A defect pair of Si on the As site and Sn on the Ga site in ZB gallium monoarsenide (charge 0, atom: As with 3 Ga at 2.45 to 2.47 Å and 1 Sn at 2.61 Å, 2.6 Å from the defect) was studied in PBEsol ΔSCF on r2SCAN geometries (remark: such values missed their lab check; one k-point can split like atoms by about 0.3 eV), where its ΔBE(As 3d) vs. defect-free bulk equals 0.15 eV. An As atom (bonded to 1 O at 1.79 Å, 1 Ga at 2.56 Å and 1 In at 2.70 Å; bonded to the added O; 0.9 Å into the In0.5Ga0.5As from the interface) at an As dangling bond (backed by one As, one Ga and one In) with O in place of the As (charge 0; 1.5 Å into the In0.5Ga0.5As from the interface) in a stack of Al2O3 film on the As-terminated In0.5Ga0.5As(001) substrate was studied in r2SCAN ΔSCF on HSE06 geometries (remark: atoms' shifts narrowly missed their lab check; one small model of the interface; the alloy is an ordered stand-in), where its As 3d CLS vs. the same atom with the defect absent equals 0.29 eV. Within PBEsol ΔSCF on r2SCAN geometries, a defect pair of the H interstitial and the H interstitial in zinc-blende aluminium arsenide in F-43m, #216 (charge 0, atom: As with 4 Al at 2.46 to 2.49 Å, 2.5 Å from the defect) (remark: such values missed their lab check; one k-point can split like atoms by about 0.3 eV) is found to have a ΔBE(As 3d) vs. defect-free bulk of 0.01 eV.